| compound | case | theory | d(Si–C) for the bond to the leaving group [Å] | imag. freq. (abs. value) [cm⁻¹] |
|---|---|---|---|---|
| second transition state in the aqueous cleavage of the Si-C bond of Si(OH)3-CH3 (a cluster model of a low-k organosilicate) by F⁻ | 1 further explicit water, etchant at 1 mol/L, associative path; at this point: Si-C breaks and 2 H transfers | B3LYP-D4/C-PCM | 2.771 | 277 |